{"compound": "Sc4P2SbAsO16", "space_group": "Immm, #71", "system": "+1.2% uniaxial strain along [010]", "method": "SevenNet-l3i5 (machine-learned potential)", "strain energy per atom [meV atom⁻¹]": 1.511, "uniaxial normal stress (compression negative) [GPa]": 3.715}
{"compound": "Nb-Ni-Al compound NbNi2Al8", "space_group": "Immm, #71", "system": "+1.5% biaxial strain in the (100) plane", "method": "DFT (PBEsol)", "strain energy per atom [meV atom⁻¹]": 3.736, "mean in-plane stress σ∥ (positive = tensile) [GPa]": 2.717}
{"compound": "ruthenium germanide (Ru2Ge3)", "space_group": "R-3c, #167", "system": "+1% biaxial strain in the (10-10) plane, other dimensions held", "method": "DFT (r2SCAN)", "strain energy per atom [meV atom⁻¹]": 3.553, "mean in-plane stress σ∥ (positive = tensile) [GPa]": 3.548}
{"compound": "AsTe", "space_group": "Fm-3m, #225", "system": "+3.6% shear strain between [001] and [110]", "method": "SCAN", "remark": "doubtful: the k-mesh, or the interpolation on it, may be too coarse", "strain energy per atom [meV atom⁻¹]": 0.666, "shear stress [GPa]": 0.362}
{"compound": "Fe-Pd-Ni compound Fe4Pd3Ni", "space_group": "I4/mmm, #139", "system": "+1.6% biaxial strain in the (001) plane, other dimensions held", "method": "EAM (force field)", "strain energy per atom [meV atom⁻¹]": 6.757, "mean in-plane stress σ∥ (positive = tensile) [GPa]": 5.062}
{"compound": "V-Pt-Zn compound VPt3Zn2", "space_group": "P4/mmm, #123", "system": "+1.6% biaxial strain in the (001) plane", "method": "SevenNet-l3i5 (machine-learned potential)", "strain energy per atom [meV atom⁻¹]": 4.700, "mean in-plane stress σ∥ (positive = tensile) [GPa]": 3.145}
{"compound": "tantalum phosphide (TaP)", "space_group": "Cmcm, #63", "system": "+2% biaxial strain in the (001) plane", "method": "SevenNet-0 (machine-learned potential)", "remark": "doubtful: it relaxed to a cell whose proportions differ from the given one's by over 8%", "strain energy per atom [meV atom⁻¹]": 6.275, "mean in-plane stress σ∥ (positive = tensile) [GPa]": 2.868}
{"compound": "stannite-type CdCu2SiTe4", "system": "-1.5% biaxial strain in the (100) plane", "method": "MACE-MPA-0 (machine-learned potential)", "strain energy per atom [meV atom⁻¹]": 2.106, "mean in-plane stress σ∥ (positive = tensile) [GPa]": -0.792}
{"compound": "NiPbH6", "space_group": "R-3m", "system": "+1.2% biaxial strain in the (10-10) plane", "method": "DFT (PBEsol)", "strain energy per atom [meV atom⁻¹]": 0.599, "mean in-plane stress σ∥ (positive = tensile) [GPa]": 1.028}
{"compound": "antiferrodistortive TiSrO3", "system": "+1.5% biaxial strain in the (110) plane", "method": "WC", "strain energy per atom [meV atom⁻¹]": 6.286, "mean in-plane stress σ∥ (positive = tensile) [GPa]": 5.530}
{"compound": "lead cadmium selenide (Pb3CdSe4)", "space_group": "P4/mmm, #123", "system": "+2% biaxial strain in the (100) plane", "method": "r²SCAN-L", "strain energy per atom [meV atom⁻¹]": 6.293, "mean in-plane stress σ∥ (positive = tensile) [GPa]": 1.694}
{"compound": "L10 PtCo", "space_group": "P4/mmm, #123", "system": "+1% uniaxial strain along [001], other dimensions held", "method": "EAM (force field)", "strain energy per atom [meV atom⁻¹]": 1.053, "uniaxial normal stress (compression negative) [GPa]": 2.620}
{"compound": "monoclinic CaGe2O5", "system": "+3.6% shear strain between [100] and [010]", "method": "PET-MAD-S 1.6 (machine-learned potential)", "strain energy per atom [meV atom⁻¹]": 2.665, "shear stress [GPa]": 2.082}
{"compound": "U4Te3O4", "space_group": "I4/mmm, #139", "system": "+1.5% uniaxial strain along [001]", "method": "MACE-MPA-0 (machine-learned potential)", "strain energy per atom [meV atom⁻¹]": 0.960, "uniaxial normal stress (compression negative) [GPa]": 1.010}
{"compound": "Ge", "space_group": "P43212", "system": "-1.5% biaxial strain in the (100) plane", "method": "Tersoff (force field)", "strain energy per atom [meV atom⁻¹]": 1.781, "mean in-plane stress σ∥ (positive = tensile) [GPa]": -0.871}
{"compound": "Cu-Zn-In compound Cu5Zn4In", "space_group": "P4/mmm, #123", "system": "+1.6% uniaxial strain along [110]", "method": "MACE-MPA-0 (machine-learned potential)", "strain energy per atom [meV atom⁻¹]": 1.071, "uniaxial normal stress (compression negative) [GPa]": 1.550}
{"compound": "B3N2As", "space_group": "R32, #155", "system": "-2.25% biaxial strain in the (0001) plane, other dimensions held", "method": "GFN1-xTB (tight binding)", "remark": "doubtful: it relaxed to a cell whose proportions differ from the given one's by over 8%", "strain energy per atom [meV atom⁻¹]": 17.02, "mean in-plane stress σ∥ (positive = tensile) [GPa]": -10.66}
{"compound": "indium gallium aluminum arsenide (In4Ga3AlAs8)", "space_group": "P-4m2, #115", "system": "+3% uniaxial strain along [110], other dimensions held", "method": "DFT (PBEsol)", "strain energy per atom [meV atom⁻¹]": 5.554, "uniaxial normal stress (compression negative) [GPa]": 2.543}
{"compound": "titanium cobalt nickel silicide (Ti4CoNi3Si4)", "space_group": "Pm, #6", "system": "-4.5% uniaxial strain along [010], other dimensions held", "method": "PET-OMat-S (machine-learned potential)", "strain energy per atom [meV atom⁻¹]": 20.72, "uniaxial normal stress (compression negative) [GPa]": -11.61}
{"compound": "C6H18N8O6S2", "space_group": "P-1, #2", "system": "-3.6% biaxial strain in the (001) plane, other dimensions held", "method": "r²SCAN+D3(BJ)", "strain energy per atom [meV atom⁻¹]": 4.235, "mean in-plane stress σ∥ (positive = tensile) [GPa]": -2.427}
{"compound": "GaSbO4", "space_group": "C2/m, #12", "system": "+0.75% shear strain between [010] and [001]", "method": "PET-OMat-S (machine-learned potential)", "strain energy per atom [meV atom⁻¹]": 0.106, "shear stress [GPa]": 0.336}
{"compound": "Sc-Co-Cu compound Sc4CoCu3", "space_group": "P4/mmm, #123", "system": "-1.2% biaxial strain in the (001) plane", "method": "MACE-MPA-0 (machine-learned potential)", "strain energy per atom [meV atom⁻¹]": 2.253, "mean in-plane stress σ∥ (positive = tensile) [GPa]": -1.804}
{"compound": "Au3Ni4In2", "space_group": "C2/m", "system": "-1% biaxial strain in the (001) plane", "method": "PET-OMAD-S (machine-learned potential)", "strain energy per atom [meV atom⁻¹]": 2.103, "mean in-plane stress σ∥ (positive = tensile) [GPa]": -2.354}
{"compound": "Pa-Ru-In compound PaRu2In", "space_group": "Fm-3m, #225", "system": "+1.6% biaxial strain in the (001) plane, other dimensions held", "method": "PET-MAD-S 1.6 (machine-learned potential)", "strain energy per atom [meV atom⁻¹]": 9.181, "mean in-plane stress σ∥ (positive = tensile) [GPa]": 4.855}
{"compound": "beta-tridymite SiO2", "system": "+2.4% shear strain between [1-100] and [0001]", "method": "DFT (PBEsol)", "strain energy per atom [meV atom⁻¹]": 1.376, "shear stress [GPa]": 1.053}
{"compound": "Co-Cu compound Co5Cu", "space_group": "P2/m, #10", "system": "+3% biaxial strain in the (010) plane", "method": "MEAM (force field)", "strain energy per atom [meV atom⁻¹]": 17.44, "mean in-plane stress σ∥ (positive = tensile) [GPa]": 8.595}
{"compound": "Ag2MgSiTe4", "space_group": "I-42m, #121", "system": "-1% uniaxial strain along [110]", "method": "PET-OMAD-S (machine-learned potential)", "strain energy per atom [meV atom⁻¹]": 0.415, "uniaxial normal stress (compression negative) [GPa]": -0.386}
{"compound": "PtI2Br", "space_group": "C2/c, #15", "system": "+1% biaxial strain in the (001) plane", "method": "DFT (PBEsol)", "strain energy per atom [meV atom⁻¹]": 0.423, "mean in-plane stress σ∥ (positive = tensile) [GPa]": 0.264}
{"compound": "hafnium zirconium cadmium carbide (HfZrCdC)", "space_group": "Amm2, #38", "system": "+3.38% shear strain between [100] and [010]", "method": "SevenNet-0 (machine-learned potential)", "strain energy per atom [meV atom⁻¹]": 2.597, "shear stress [GPa]": 1.391}
{"compound": "ε-SnAg3", "space_group": "Pmmn, #59", "system": "-2% biaxial strain in the (100) plane", "method": "PET-OMat-S (machine-learned potential)", "strain energy per atom [meV atom⁻¹]": 3.583, "mean in-plane stress σ∥ (positive = tensile) [GPa]": -1.681}
{"compound": "titanium tin platinum telluride (TiSnPtTe6)", "space_group": "Cm, #8", "system": "-3.6% biaxial strain in the (010) plane", "method": "rev-vdW-DF2", "remark": "doubtful: two programs disagree under rev-vdW-DF2", "strain energy per atom [meV atom⁻¹]": 15.02}
{"compound": "CdHgOTe", "space_group": "P-4", "system": "+1.5% biaxial strain in the (001) plane, other dimensions held", "method": "DFT (PBEsol)", "strain energy per atom [meV atom⁻¹]": 3.927, "mean in-plane stress σ∥ (positive = tensile) [GPa]": 1.813}